Computed values

We ran AM05 on In<sub>3</sub>AlGaP<sub>5</sub>(010) in Cm (6.0 Å film) and found that its CBM depth below vacuum is 4.66 eV.

When a sheet of Bi2Te2Se in R-3m (2 layers) is calculated with DFT (LDA), the CBM depth below vacuum is 4.80 eV.

We ran RPBE on ZrSiO<sub>4</sub>(110) in I4<sub>1</sub>/amd (4.7 Å film) and found that its CBM depth below vacuum is 3.76 eV.

We ran WC on SiSn(100) in Ama2 (6.3 Å film, hydrogen-capped) and found that its CBM depth below vacuum is 3.31 eV.

When RbAuBr<sub>3</sub>(010) in C2/m (7.5 Å film) is calculated with DFT-PBE, the CBM depth below vacuum is 5.28 eV.

We ran DFT-PBEsol on GaAlAsSb(11-20) in R3m (10.5 Å film) and found that its CBM depth below vacuum is 4.36 eV.

We ran DFT (LDA) on In<sub>2</sub>Al<sub>3</sub>P<sub>2</sub>As<sub>3</sub>(11-20) in R3m (8.1 Å film) and found that its CBM depth below vacuum is 4.37 eV.

When a sheet of MoSeTe in R3m (3 layers) is calculated with HSE06@PBE (remark: doubtful), the CBM depth below vacuum is 3.11 eV.